Compound & Space group & Method & Remark & Heat of formation [eV/atom] \\
\hline
Al4GaIr5 & P4/mmm & RPA@r²SCAN & - & -0.87 \\
CuAgCa2As2 & P-6m2 & DFT-LDA & doubtful: it includes the strain energy of another functional's geometry & -0.79 \\
In3AsS3 & Cm & MS2 & doubtful: it includes the strain energy of another functional's geometry & -0.49 \\
V7Si & I4/mmm & DFT (PBEsol) & - & -0.19 \\
AlPt2Si & P21/m & DFT-LDA & doubtful: it includes the strain energy of another functional's geometry & -0.84 \\
C8O4Se2 & Pnnm & r²SCAN+D4 & - & -0.05 \\
InSeBr & P3m1 & vdW-DF3-opt2 & - & -0.78 \\
Al5Rh2Ni2Si3 & Fmm2 & r2SCAN meta-GGA & - & -0.60 \\
Ga3Rh2Fe & P4/mmm & PET-OMat-S (machine-learned potential) & - & -0.46 \\
CdZn7Ba2 & P-4m2 & vdW-DF3-opt2 & doubtful: it includes the strain energy of another functional's geometry & -0.22 \\
PdRu3Ti8 & P4/mmm & DFT (PBEsol) & - & -0.51 \\
AlKTe2 & C2/c & DFT (PBEsol) & - & -0.73 \\
NiCu3 & P4/mmm & MS-B86bl & - & 0.03 \\
HfRh5Ni2 & I4/mmm & DFT (PBEsol) & - & -0.31 \\
Zn2Ru4HfGe & P4/mmm & vdW-DF2 & - & -0.20 \\
PdCu4Ag2In2 & C2/m & vdW-DF-C09 & doubtful: it includes the strain energy of another functional's geometry & -0.02 \\
TiMo3 & Immm & r2SCAN meta-GGA & - & -0.12 \\
Co2YB2 & Fddd & DFT (PBEsol) & - & -0.57 \\
AlScCu2Se4 & I-42m & r2SCAN meta-GGA & - & -0.95 \\
Ga7P4Sb3 & R3m & MACE-MPA-0 (machine-learned potential) & - & -0.25 \\
BiCd2PS6 & Cmc21 & r2SCAN meta-GGA & doubtful: it includes the strain energy of another functional's geometry & -0.45 \\
SnIr6Ge & P4/nbm & MS1 & doubtful: it includes the strain energy of another functional's geometry & 0.03 \\
Y2AuCu & Fm-3m & DFT (PBEsol) & - & -0.57 \\
Pt2NbSe4STe & Cm & HSE06 hybrid DFT & doubtful: it includes the strain energy of another functional's geometry & -0.53 \\